First-principles data

Compound  Symmetry  System  Functional  Result
IrRh6Zn  No. 123  point defect Zn_Rh⁰ (next to 2 Ir, 8 Rh and 2 Zn), 32-atom cell  LDA  near-Fermi-level density of states (DOS, window half-width ≈ 0.4 eV) 1.111 states/eV per atom
Ta2MoRh9  No. 123  point defect V_Ta⁰, 48-atom cell  r2SCAN  near-Fermi-level density of states (DOS, window half-width ≈ 0.4 eV) 0.649 states/eV per atom
LaAg8Zn4  No. 139  point defect Mg_Ag (12-fold site), 12.5% Mg  EV93  near-Fermi-level density of states (DOS, window half-width ≈ 0.4 eV) 0.399 states/eV per atom
Hf2PdNi9  No. 123  point defect V_Ni⁰ (site 4 of 4), 48-atom cell  PBEsol  near-Fermi-level density of states (DOS, window half-width ≈ 0.4 eV) 1.070 states/eV per atom; spin polarization P close to the Fermi level -13.20 %; total spin magnetic moment of the cell 3.513 Bohr magnetons; largest local magnetic moment (spin contribution) 0.314 Bohr magnetons
WRh5  No. 189  -  optB86b-vdW  near-Fermi-level density of states (DOS, window half-width ≈ 0.4 eV) 1.046 states/eV per atom
CoCu  P3m1  Fe substituting for Co (site 4 of 4), 6.25% Fe  PBEsol  near-Fermi-level density of states (DOS, window half-width ≈ 0.4 eV) 0.729 states/eV per atom; spin polarization P close to the Fermi level -44.64 %; total spin magnetic moment of the cell 26.08 Bohr magnetons; largest local magnetic moment (spin contribution) 2.494 Bohr magnetons
FePtPdNi5  No. 123  -  PBEsol  near-Fermi-level density of states (DOS, window half-width ≈ 0.4 eV) 1.167 states/eV per atom; spin polarization P close to the Fermi level -43.20 %; largest local magnetic moment (spin contribution) 2.865 Bohr magnetons
In3Te4  No. 166  point defect Ti_In (site 2 of 2), 1 in 12  GAM  near-Fermi-level density of states (DOS, window half-width ≈ 0.4 eV) 0.329 states/eV per atom
Zr2Ir2NiCuAl2  No. 115  point defect Ir_Al⁰, 32-atom cell  HSE06  near-Fermi-level density of states (DOS, window half-width ≈ 0.4 eV) 0.436 states/eV per atom
CoPtSi  No. 216  point defect Si_Pt⁰, 24-atom cell  MS-B86bl  near-Fermi-level density of states (DOS, window half-width ≈ 0.4 eV) 0.371 states/eV per atom
Sc3RuCoGa4  No. 174  -  r²SCAN+rVV10  near-Fermi-level density of states (DOS, window half-width ≈ 0.4 eV) 0.527 states/eV per atom
NbW2MoTe8  No. 156  -  HSE06  near-Fermi-level density of states (DOS, window half-width ≈ 0.4 eV) 0.238 states/eV per atom
Mg4Pt2Ag  No. 166  point defect Cu_Ag, 1 in 4  HSE06  near-Fermi-level density of states (DOS, window half-width ≈ 0.4 eV) 0.299 states/eV per atom
MoVSe4  No. 51  -  rVV10  near-Fermi-level density of states (DOS, window half-width ≈ 0.4 eV) 0.567 states/eV per atom; spin polarization P close to the Fermi level -12.37 %; largest local magnetic moment (spin contribution) 0.511 Bohr magnetons
TaMo3CN3  No. 156  point defect V_N⁰ (site 1 of 3), 32-atom cell  PBEsol  near-Fermi-level density of states (DOS, window half-width ≈ 0.4 eV) 0.347 states/eV per atom
NbTi2SiC4  P3m1  N substituting for C (next to 3 Si and 1 Ti), 1 in 16  r²SCAN+SOC  near-Fermi-level density of states (DOS, window half-width ≈ 0.4 eV) 0.361 states/eV per atom